DFT results

formula; case; functional; remark; result
α-cristobalite SiO2(101) with 4.9 single silanols per nm²; band of the O-H stretch of hydrogen-bonded OH bonded to Hf (one mode per cell) at the reacting site after the step O-Hf(C5H5)2Cl* + H2O → O-Hf(C5H5)2(OH)* + HCl (earlier: HfCp2Cl2 binds at O-H and loses Cl as HCl), 1.6 nm² cell; rev-vdW-DF2; "not checked against measurements; the product may have lower forms"; integrated IR absorption intensity per cell, polarised along the surface normal 27 km/mol
bare Ru(0001); "band of the skeletal bend at C bonded to Ni, O and Ru (mixed with the skeletal bend at Ni bonded to three C and three Ru; the lower in wavenumber of 2 such; one mode per cell) at the reacting site after the step Ni(CO)4 → Ni(CO)3* + CO*, 1.0 nm² cell"; PBEsol; "not checked against measurements; the product may have lower forms"; integrated IR absorption intensity per cell, polarised along the surface normal 0.0 km/mol
amorphous Si3N4 with 4.3 NH2 and 4.3 NH per nm²; "band of the rock of NH2 bonded to Si (the higher in wavenumber of 2 such; one mode per cell) at the reacting site before the step N-H* + SiMe3(NMe2) → N-SiMe3* + HNMe2, 1.2 nm² cell"; r²SCAN+rVV10; "not checked against measurements; one small patch, and a learned potential made the glass"; integrated IR absorption intensity per cell, polarised along the surface normal 4.9 km/mol
(2×1)-reconstructed Si(100) surface with each dimer atom capped by a single H; band of the scissor of CH2 bonded to two C (one mode per cell) at the reacting site after the step Si-H* + Ru(EtCp)(dmpd) → Si-Ru(EtCp)* + Hdmpd (dmpd = 2,4-dimethylpentadienyl), 1.2 nm² cell; r²SCAN+rVV10; "not checked against measurements; the product may have lower forms"; integrated IR absorption intensity per cell, polarised along the surface normal 2.0 km/mol
Ge(100)-(2×1) with coadsorbed SH and H (one pair per dimer, all SH along one edge of the dimer row); "band of the bend of SH bonded to Ge (the lower in wavenumber of 2 such; one mode per cell) at the reacting site before the step S-H* + SiMe3(NMe2) → S-SiMe3* + HNMe2, 1.3 nm² cell"; PBEsol; "not checked against measurements; rough, from few k-points"; per-cell infrared absorption intensity summed over x and y in the surface plane 54 km/mol
clean (-111) facet of m-HfO2; "band of the C-H stretch of CH3 bonded to N (the lower in wavenumber of 2 such; one mode per cell) at the reacting site after the step SiMe2(NMe2)2 → SiMe2(NMe2)* + NMe2*, 1.3 nm² cell"; PBEsol; "not checked against measurements; the product may have lower forms; rough, from few k-points"; per-cell infrared absorption intensity summed over x and y in the surface plane 12 km/mol
amorphous InGaZnO4 with 6.9 OH/nm²; band of the O-H stretch of weakly hydrogen-bonded OH bonded to two Zn (one mode per cell) at the reacting site before the step O-HfCl3* + H2O → O-HfCl2(OH)* + HCl (earlier: HfCl4 binds at O-H and loses Cl as HCl), 1.2 nm² cell; PBEsol; "not checked against measurements; one small patch, and a learned potential made the glass; other bonds also changed, which the equation doesn't show"; integrated IR absorption intensity per cell, polarised along the surface normal 33 km/mol
uncovered (111) face of silver; band of the symmetric Si-C stretch of CH3 bonded to Si (one mode per cell) at the reacting site after the step SiMe3(NMe2) → SiMe3* + NMe2*, 1.2 nm² cell; rev-vdW-DF2; "not checked against measurements; the product may have lower forms"; integrated IR absorption intensity per cell, polarised along the surface normal 8.9 km/mol
hydroxyl-terminated α-Al2O3(0001) (15.3 μ-OH/nm²); "band of the O-H stretch of hydrogen-bonded OH bonded to two Al (the lower in wavenumber of 2 such; one mode per cell) at the reacting site before the step O-SiMe3* + Al2Me6 → O-Al2Me5* + SiMe4 (earlier: SiMe3(NMe2) binds at O-H and loses NMe2 as HNMe2), 1.4 nm² cell"; PBEsol; "not checked against measurements; rough, from few k-points"; per-cell infrared absorption intensity summed over x and y in the surface plane 610 km/mol
uncovered (110) face of molybdenum; band of the symmetric N-H stretch of NH2 bonded to two Mo (2 modes per cell) at the reacting site after the step N2H4 → NH2* + NH2* (N2H4 dissociates at its N-N bond), 1.1 nm² cell; PBEsol; "not checked against measurements; the product may have lower forms"; integrated IR absorption intensity per cell, polarised along the surface normal 0.2 km/mol
(110) face of zinc-blende ZnS covered with one H2S per outermost zinc atom, with one in three molecules dissociated into SH and H; "band of the S-H stretch of weakly hydrogen-bonded SH2 bonded to Zn (the lower in wavenumber of 2 such; one mode per cell) at the reacting site before the step S-H* + HfCl4 → S-HfCl3* + HCl, 1.2 nm² cell"; r²SCAN+rVV10; not checked against measurements; integrated IR absorption intensity per cell, polarised along the surface normal 27 km/mol
uncovered (111) face of iridium; band of the symmetric Ir-O stretch of O bonded to three Ir (one mode per cell) at the reacting site after the step MoO2Cl2 → MoOCl2* + O*, 1.0 nm² cell; PBEsol; "not checked against measurements; the product may have lower forms"; integrated IR absorption intensity per cell, polarised along the surface normal 1.5 km/mol